DFT results

Formula  Symmetry  Case  Functional  Remark  Result
WMoSSe3  P2/m  -  rVV10  -  calculated smallest direct gap 1.129 eV
Cd3PCl3  Pm  Li substituting for Cd (site 2 of 3), 1 in 12  DFT-r2SCAN  -  lattice constant a 7.036 Å; lattice constant b 4.105 Å; lattice constant c 7.317 Å; mean distance from the doped site to its 4 nearest neighbours 2.421 Å; change in volume per atom -0.164 %
LaCoIrGe2  I-4m2  -  r²SCAN+rVV10  -  density of states within about 0.2 eV of the Fermi level 0.418 states/eV per atom
ZrCu2SSeTe  C2/m  (0 0 1) surface, 14.0 Å thin film  DFT-HSE06  -  calculated smallest direct gap 0.953 eV
strontium trisulfide (SrS3)  P-421m  (1 0 0) surface, 16.6 Å thin film  DFT (LDA)  -  calculated smallest direct gap 1.278 eV
Pt5Se7STe2  P-1  far pair  DFT (LDA)  doubtful: it includes the strain energy of another functional's geometry  interaction energy of the pair (negative for attraction) -0.009 eV
MgRbSbBr6  P312  (11-20) surface, 3.5 Å thin film  DFT-HSE06  -  mean distance to the nearest neighbour 2.636 Å; distance between the film's outermost nuclei 3.401 Å; shortest distance between two atoms 2.434 Å
CuBC4N4  P-43m  Ni substituting for C, 1 in 16  DFT-HSE06  -  calculated widest gap near the Fermi level 2.603 eV; calculated gap between filled and empty levels 2.603 eV; net spin moment of the cell 2 μB; largest spin moment on one atom 0.824 μB
GaAg8Ca3  Cm  neutral antisite Ga on the Ca sublattice (Ga_Ca) (next to 12 Ag and 4 Ca), 36-atom supercell  DFT-PBEsol  -  density of states within about 0.4 eV of the Fermi level 0.412 states/eV per atom
In2Ta3Se6  R32  (10-11) surface, 15.1 Å thin film  vdW-DF3-opt1  doubtful: it includes the strain energy of another functional's geometry  surface energy 1.04 J/m2
HgMgO2  R-3m  In replacing Mg (In_Mg), 1-in-13 replacement  DFT-HSE06  -  calculated widest gap near the Fermi level 3.356 eV; calculated gap between filled and empty levels 0.000 eV
RhKSe2  R3m  (11-20) surface, 3.8 Å thin film  PET-OMAD-S (machine-learned potential)  -  surface energy 0.53 J/m2